DFT results

DFT-r2SCAN run on FrGd2F7 (Cmmm, No. 65) finished: Néel temperature TN = 1.0 K, mean-field transition temperature TMF = 1.6 K, Weiss temperature θW = -0.74 K, bandwidth of the spin-wave dispersion = 0.16 meV, spin-wave velocity vsw (maximum) = 0.044 km/s, slowest magnon speed = 0.03 km/s
DFT-r2SCAN run on CuMnGaSe3 (Cm, No. 8) finished: Néel temperature TN = 34 K, mean-field transition temperature TMF = 161 K, Weiss temperature θW = -181 K, bandwidth of the spin-wave dispersion = 18 meV, spin-wave velocity vsw (maximum) = 11 km/s